DFT results

[DFT (LDA)] ordered Mg₀.₇₅Zn₀.₂₅O in P4/mmm, -3% uniaxial strain along [001]: energy relative to the unstrained cell = 7.901 meV/atom, uniaxial stress, positive in tension = -9.308 GPa
[SevenNet-l3i5 (machine-learned potential)] AlBN₂ in P3m1, -2.4% biaxial strain in the (0001) plane: energy relative to the unstrained cell = 16.56 meV/atom, mean in-plane stress, positive in tension = -13.93 GPa
[MACE-MPA-0 (machine-learned potential)] rhombohedral BiFeO3 in R3c, +0.5% biaxial strain in the (0001) plane: energy relative to the unstrained cell = 0.585 meV/atom, mean in-plane stress, positive in tension = 1.417 GPa
[SevenNet-l3i5 (machine-learned potential)] Pd4GeSi3 in Pm, -2% biaxial strain in the (010) plane: energy relative to the unstrained cell = 3.982 meV/atom, mean in-plane stress, positive in tension = -2.004 GPa
[PET-MAD-S 1.6+D3(BJ) (machine-learned potential)] ZrSi₃O₈ in Fmm2, -3% uniaxial strain along [001], other dimensions held: energy relative to the unstrained cell = 6.234 meV/atom, uniaxial stress, positive in tension = -3.188 GPa
[DFT (LDA)] cubic SrTiO3 in Pm-3m, +1.6% uniaxial strain along [110], other dimensions held: energy relative to the unstrained cell = 3.332 meV/atom, uniaxial stress, positive in tension = 5.778 GPa
[DFT-PBEsol] Hf2ZrNbO8 in P-4m2, -0.5% biaxial strain in the (110) plane: energy relative to the unstrained cell = 0.868 meV/atom, mean in-plane stress, positive in tension = -2.178 GPa
[DFT-PBE] Ga₅AlN₅P in Cm, +1% uniaxial strain along [010]: energy relative to the unstrained cell = 0.923 meV/atom, uniaxial stress, positive in tension = 2.340 GPa
[DFT-PBEsol] zirconium titanium palladium silicide (ZrTi₂PdSi₄) in Pm, -3% uniaxial strain along [010]: energy relative to the unstrained cell = 6.377 meV/atom, uniaxial stress, positive in tension = -4.178 GPa
[PBE+D3(BJ)] ordered W₀.₅Mo₀.₅SSe in Cm, -1% biaxial strain in the (100) plane: energy relative to the unstrained cell = 3.269 meV/atom, mean in-plane stress, positive in tension = -2.668 GPa
[DFT-PBE] orthorhombic Sr₂Si in Pnma, -1.5% biaxial strain in the (010) plane: energy relative to the unstrained cell = 2.972 meV/atom, mean in-plane stress, positive in tension = -0.795 GPa
[GFN1-xTB (tight binding)] iridium cobalt nickel silicide (IrCoNi₂Si₄) in Pm, +1.5% biaxial strain in the (001) plane (remark: doubtful: it relaxed to a cell whose proportions differ from the given one's by over 8%): energy relative to the unstrained cell = 3.724 meV/atom, mean in-plane stress, positive in tension = 2.754 GPa